Computed values

Formula	Symmetry	Functional	Lowest optical phonon frequency at Γ (imaginary shown as negative) [1/cm]
La₂SbSe	R3̄m	PBEsol	99.74
GaPtNb₆	I4/mmm	PBEsol	62.04
FeCo4Ni3	R3m	MACE-MPA-0 (machine-learned potential)	53.88
Ga₃ZnSc₃Ge₂	P6̄2m	PBEsol	86.61
AlNi₂Pt₆	C2/m	PET-OMat-S (machine-learned potential)	63.67
ZnAg₆Au₅	Immm	PET-OMat-S (machine-learned potential)	43.43
RuWB₄	P6̄m2	PET-MAD-S 1.6 (machine-learned potential)	157.1
Au₁₂Ge	Im3̄	PET-OMat-S (machine-learned potential)	24.01